Calculations on a Be2(BO3)F(10-110) slab (#167) (terminated by half a layer of F over O, from the bulk band edges) with DFT-r2SCAN yield an EA of 2.40 eV.